Computed values

Calculations on cubic Ru$_2$Sc (Fd$\bar{3}$m) with DFT-r2SCAN yield a Sc local moment of -0.07 μB and a Ru local moment of 0.20 μB.

Calculations on Ca2TeO5 (C2/c) with DFT-r2SCAN yield a shortest Te–O bond length of 1.89 Å and a shortest Ca–O bond length of 2.33 Å.

With r2SCAN+U, we obtain for trigonal PuLaRbCl$_6$ (P$\bar{3}$1c) an occupation n_4p per Rb atom of 6.0, a Rb 4p-band center vs. VBM (occupied states) of -12.79 eV, an occupation n_5d per La atom of 1.2, a La 5d-band center vs. VBM (occupied states) of -5.95 eV, an occupation n_4f per La atom of 0.2 and a La 4f-band center vs. VBM (occupied states) of -4.53 eV.

Calculations on orthorhombic MoK$_2$S$_4$ (Pnma) with r2SCAN+rVV10 yield an avg. Bader vol. (K) of 21.2 Å^3, an avg. Bader vol. (Mo) of 14.5 Å^3 and an avg. Bader vol. (S) of 33.5 Å^3.

Calculations on benitoite-type BaSi$_4$O$_9$ with DFT-r2SCAN yield a dE_g/dP of 41.1 meV/GPa, a calculated volume deformation potential of the band gap a$_V$ of -6.02 eV, a calculated direct band gap deformation potential ∂E$_g$,dir/∂ln V of -6.33 eV and a B of 146 GPa.

With DFT-r2SCAN, we obtain for orthorhombic Rh$_3$RuV$_4$ (Pmc2$_1$) an avg. Bader vol. (V) of 9.6 Å^3, an avg. Bader vol. (Ru) of 17.3 Å^3 and an avg. Bader vol. (Rh) of 17.5 Å^3.

With r2SCAN+rVV10, we obtain for MnV2Te4 (Fd-3m) a shortest Mn–Te bond length of 2.64 Å and a shortest V–Te bond length of 2.78 Å.

With r2SCAN+U, we obtain for monoclinic UTl$_2$NaI$_8$ (P2/m) a volume of 47.0 Å^3/atom.